DFT results

Formula, Symmetry, Case, Theory, Remark, Result
orthorhombic ordered In₀.₂₅Ga₀.₅Al₀.₂₅As, "Pmm2, no. 25", +0.8% (001) biaxial strain, r2SCAN, -, E_strain 1.038 meV atom⁻¹; ⟨σ_∥⟩ (tension positive) 0.852 GPa
tetragonal PdPt₃, "I4/mmm, no. 139", +3% (001) biaxial strain, PBEsol, doubtful, E_strain 14.41 meV atom⁻¹
rhombohedral SnPb₄STe₄, "R3̄m, no. 166", +1% (101̄0) biaxial strain, r2SCAN+rVV10, -, E_strain 1.522 meV atom⁻¹; ⟨σ_∥⟩ (tension positive) 0.751 GPa
tetragonal TaNaLi₂S₄, "P4̄2m, no. 111", +1.5% (001) biaxial strain, LDA, -, E_strain 1.238 meV atom⁻¹; ⟨σ_∥⟩ (tension positive) 0.434 GPa
cubic aluminum nitride (AlN), "Fm3̄m, no. 225", -1% (110) biaxial strain, MEAM (force field), -, E_strain 3.727 meV atom⁻¹; ⟨σ_∥⟩ (tension positive) -7.157 GPa
monoclinic CdPb₃Se₄, "C2/m, no. 12", "-2.25% equibiaxial strain in (010), other strain components zero", PBEsol, -, E_strain 11.57 meV atom⁻¹; ⟨σ_∥⟩ (tension positive) -3.252 GPa
trigonal ordered GaP₀.₅As₀.₂₅Sb₀.₂₅, "P3m1, no. 156", uniaxial strain ε = +1% along [11̄00], PBEsol, -, E_strain 0.492 meV atom⁻¹; uniaxial stress σ (positive in tension) 0.889 GPa
orthorhombic Hf₂BiNaO₆, "Imm2, no. 44", uniaxial strain ε = -1% along [001], r2SCAN, -, E_strain 0.738 meV atom⁻¹; uniaxial stress σ (positive in tension) -1.785 GPa